Calculated properties

Task: estimate the DFT (PBEsol) result for a random distribution of interstitial nitrogen in cubic NiSi₂ (nickel disilicide) in Fm-3m (concentration of 2.9 per 100 host sites).
Answer: closest N···N contact 2.66 Å, shortest N–Ni distance 1.84 Å, shortest N–Si distance 1.69 Å, closest Ni···Ni contact 3.36 Å, shortest Ni–Si distance 2.16 Å and closest Si···Si contact 2.37 Å

Q: What does DFT (PBEsol) give for structurally amorphous TiN (amorphized by a melt-quench cycle) (remark: one sample is partly crystalline; a learned potential made the glass)?
A: The N–N distance of closest approach is 2.43 Å, the minimum N–Ti interatomic distance is 1.83 Å and the Ti–Ti distance of closest approach is 2.56 Å.

Task: estimate the DFT (PBEsol) result for amorphous Mo30Si45N25 (melt-quenched) (remark: a learned potential made the glass).
Answer: N–N distance of closest approach 2.44 Å, minimum N–Mo interatomic distance 1.88 Å, minimum N–Si interatomic distance 1.65 Å, Mo–Mo distance of closest approach 2.49 Å, minimum Mo–Si interatomic distance 2.34 Å and Si–Si distance of closest approach 2.25 Å

Q: What does DFT (PBEsol) give for a random distribution of interstitial nitrogen in hexagonal Ru (ruthenium) in P6₃/mmc (concentration of 3.1 per 100 host sites)?
A: The closest N···N contact is 2.60 Å, the shortest N–Ru distance is 1.96 Å and the closest Ru···Ru contact is 2.49 Å.

Q: What does DFT (PBEsol) give for randomly distributed Mo vacancies in tetragonal Mo₂N (dimolybdenum nitride) in I4₁/amd (9% of Mo sites, equivalent to 6.2 per 100 total lattice sites) (remark: the perfect host distorts too; even the perfect host changes shape in PBEsol, so it may not keep this structure)?
A: The closest N···N contact is 2.65 Å, the shortest N–Mo distance is 1.95 Å and the closest Mo···Mo contact is 2.52 Å.

Task: estimate the DFT (PBEsol) result for randomly distributed N vacancies in hexagonal TaN (tantalum nitride) in P-6m2 (12% of N sites, equivalent to 5.9 per 100 total lattice sites).
Answer: closest N···N contact 2.84 Å, shortest N–Ta distance 2.17 Å and closest Ta···Ta contact 2.81 Å

Q: What does DFT (PBEsol) give for structurally amorphous Ti₅₄C₃₆N₁₀ (amorphized by a melt-quench cycle) (remark: some light atoms bonded to each other; a learned potential made the glass)?
A: The N–N distance of closest approach is 2.55 Å, the minimum N–C interatomic distance is 2.54 Å, the minimum N–Ti interatomic distance is 1.87 Å, the C–C distance of closest approach is 1.40 Å, the minimum C–Ti interatomic distance is 1.91 Å and the Ti–Ti distance of closest approach is 2.46 Å.

Q: What does DFT (PBEsol) give for amorphous W2N (melt-quenched) (remark: a learned potential made the glass)?
A: The N–N distance of closest approach is 2.40 Å, the minimum N–W interatomic distance is 1.89 Å and the W–W distance of closest approach is 2.47 Å.